Simulation summary

Calculations on monoclinic NbSi<sub>4</sub>GeC<sub>4</sub> (Cm, monoclinic) with PET-OMat-S (machine-learned potential) yield a formation energy of 0.14 eV per atom. With r²SCAN, we obtain for ScMn2Si2 (I4/mmm) (remark: doubtful) a formation energy of -0.59 eV per atom. With r²SCAN, we obtain for La3AlO (Pm-3m) a formation energy of -1.49 eV per atom. Calculations on monoclinic SnCu<sub>2</sub>MgOSe<sub>3</sub> (Cm, monoclinic) with PBEsol yield a formation energy of -0.64 eV per atom. Calculations on SnPb7Si4 (P1) with r2SCAN+rVV10 (remark: doubtful: it includes the strain energy of another functional's geometry) yield a formation energy of 0.26 eV per atom. With PET-OMat-S (machine-learned potential), we obtain for BeHg3Te2S2 (Cmm2) a formation energy of -0.23 eV per atom. Calculations on TiPdNiGa (F-43m) with OFR2 yield a formation energy of -0.57 eV per atom. With LDA, we obtain for trigonal Mo<sub>3</sub>TiS<sub>2</sub>Se<sub>6</sub> (P3m1, trigonal) (remark: doubtful: it includes the strain energy of another functional's geometry) a formation energy of -0.87 eV per atom. With LDA, we obtain for orthorhombic ordered In<sub>0.75</sub>Ga<sub>0.25</sub>Sb<sub>0.25</sub>As<sub>0.75</sub> (Amm2, orthorhombic) a formation energy of -0.19 eV per atom. Calculations on tetragonal HgCuAgSiTe<sub>4</sub> (I-4, tetragonal) with r²SCAN yield a formation energy of -0.14 eV per atom. With MS-B86bl, we obtain for Cs2SrMgBi2 (P-4m2) a formation energy of -0.57 eV per atom. Calculations on monoclinic TiWSiGe<sub>3</sub> (C2, monoclinic) with LDA (remark: doubtful: it includes the strain energy of another functional's geometry) yield a formation energy of -0.29 eV per atom. With PBEsol, we obtain for Sc2Cu2S2TeSe (Cm) a formation energy of -1.15 eV per atom. With rVV10, we obtain for orthorhombic ordered SnS<sub>0.5</sub>Te<sub>0.5</sub> (Pmn2<sub>1</sub>, orthorhombic) a formation energy of -0.42 eV per atom. With PBEsol, we obtain for triclinic Hg<sub>2</sub>AgI<sub>5</sub> (P1, triclinic) a formation energy of -0.44 eV per atom. Calculations on monoclinic ordered In<sub>0.5</sub>Ga<sub>0.5</sub>S<sub>0.75</sub>Se<sub>0.25</sub> (Cm, monoclinic) with r2SCAN+rVV10 yield a formation energy of -0.74 eV per atom.